Calculated properties

crystal, system, method, remark, result
"hydroxylated monoclinic HfO2(-111) surface (2.3 terminal OH/nm², 2.3 bridging OH/nm²)", "C atom (bonded to 2 F and 2 C; one of 4 alike) of intact adsorbed octafluorocyclobutane, coverage 0.76 per nm²", r2SCAN ΔSCF on r2SCAN+rVV10 geometries, not checked against measurements, core-level C 1s binding-energy shift (relative to C bonded to 2 F and 2 C in gaseous C4F8) -0.47 eV; initial-state part of the C 1s shift (relative to C bonded to 2 F and 2 C in gaseous C4F8) 0.44 eV; final-state (screening) part of the C 1s shift (relative to C bonded to 2 F and 2 C in gaseous C4F8) -0.91 eV
OH-terminated α-cristobalite SiO2(101) bearing 4.9 single Si–OH groups per square nanometer, "C atom (in C3H7Cl2Si; bonded to 3 H and C) of the adsorbed product of the step O-H* + Si(nPr)Cl3 → O-Si(nPr)Cl2* + HCl, coverage 0.61 per nm²", HSE06 ΔSCF on r2SCAN+rVV10 geometries, not checked against measurements; the product may have lower forms, core-level C 1s binding-energy shift (relative to C bonded to 3 H and C in gaseous Si(nPr)Cl3) -0.64 eV
0.25 ML O(hcp)/Ru(0001)-(2×2), "C atom (in C2H5; bonded to 3 H and C) of reacted RuCpEt(CO)2 (split into C7H5O2Ru (on Ru) and C2H5 (on Ru)), coverage 0.99 per nm²", r2SCAN ΔSCF on r2SCAN+rVV10 geometries, not checked against measurements; other products may be lower, "core-level C 1s binding-energy shift (relative to C bonded to 3 H and C in gaseous RuCpEt(CO)2, after adding the adsorbate-free surface's work function) -0.75 eV; initial-state part of the C 1s shift (relative to C bonded to 3 H and C in gaseous RuCpEt(CO)2, after adding the adsorbate-free surface's work function) 1.19 eV; final-state (screening) part of the C 1s shift (relative to C bonded to 3 H and C in gaseous RuCpEt(CO)2, after adding the adsorbate-free surface's work function) -1.94 eV"
"(OH + H)/Si(100)-(2×1) (one pair per dimer, all OH on one side of the row)", "C atom (in a molecule with no bond to the surface; bonded to 3 H and Si; one of 3 alike) of intact adsorbed SiMe3(NMe2), coverage 0.85 per nm²", PBEsol ΔSCF on r2SCAN+rVV10 geometries, not checked against measurements, core-level C 1s binding-energy shift (relative to C bonded to 3 H and Si in gaseous SiMe3(NMe2)) -0.60 eV
bare Mo(110), "C atom (bonded to H and 2 C, and to 2 Mo of the surface) of intact adsorbed CoCp2, coverage 0.89 per nm²", RPBE ΔSCF on r2SCAN+rVV10 geometries, "not checked against measurements; partly dissociated, with a bond stretched by over 18%", "core-level C 1s binding-energy shift (relative to C bonded to 4 H in gaseous CH4, after adding the adsorbate-free surface's work function) -2.24 eV"
bare α-Al2O3(0001), "C atom (in CF; bonded to F, and to O and Al of the surface) of reacted CF2 (split into CF (on Al and O) and F (on Al)), coverage 0.73 per nm²", r2SCAN ΔSCF on r2SCAN+rVV10 geometries, "not checked against measurements; other products may be lower; less sure, as electrons probably drifted into a level that the hole pulls down", core-level C 1s binding-energy shift (relative to C bonded to 2 F in gaseous CF2) -4.43 eV; final-state (screening) part of the C 1s shift (relative to C bonded to 2 F in gaseous CF2) -3.47 eV
"SiO2 on the polar planes of SiC (4H polytype, model 4)", "C atom (bonded to 3 C at 1.63 to 1.64 Å and 1 Cl at 1.79 Å; bonded to the added Cl; 0.9 Å into the 4H-SiC from the interface at the Si face (0001) of 4H-SiC) at a C dangling bond (backed by three C, a C on a Si site of the top layer) with added Cl (charge 0; at the interface at the Si face (0001) of 4H-SiC) in a stack", r2SCAN ΔSCF on HSE06 geometries, atoms' shifts narrowly missed their lab check; one small model of the interface, core-level C 1s binding-energy shift (relative to the mean line inside the 4H-SiC without the defect) 4.09 eV